Calculations on a Zr dopant on a Hf site in o-hafnia (Pca2₁, No. 29) (total magnetization (μB): 0 for q = 0, 1 for q = -1) with HISS + one-dimensional multiphonon theory with HSE06 coupling (remark: from an extrapolated curve; such values missed their lab check badly, and real capture can be far faster) yield a direct multiphonon capture cross-section at 300 K (electron capture at charge 0) of 4.1e-15 cm².